r²SCAN run on ZnGaCr₄S₈ (zinc gallium chromium sulfide) [F4̄3m, #216] finished: reflectance at 450 nm = 31 %, reflectance at 550 nm = 30 %, reflectance at 633 nm = 27 %, reflectance at 650 nm = 26 %
r²SCAN+rVV10 run on Cs₂NaCmBr₆ [Fm3̄m, #225] finished: distance to the convex hull = 0.0 meV atom⁻¹, crystal binding energy relative to isolated atoms = 3.62 eV per atom, ρ = 4.65 g/cc, total moment μ_tot = 7 μB per formula unit, formation energy with SOC = -2.040 eV per atom
r²SCAN+U run on AcCoRuO₆ (actinium cobalt ruthenium oxide) [P312, #149] finished: total magnetic moment per atom = 0.2 Bohr magnetons per atom
r²SCAN run on Cs₂Ba₂PuO₆ (cesium barium plutonium oxide) [C2/m, #12] finished: electron effective mass at 5° from the a axis = 16 m₀, electron effective mass at 5° from c* = 34 m₀, effective mass of electrons along the crystallographic b axis = 48 m₀